compound, space group, functional, theoretical max. energy gap near EF [eV], theoretical energy separation between the highest filled and lowest empty states [eV]
trigonal HfPtS₄, #164, HSE06+D3(BJ), 1.350, 1.350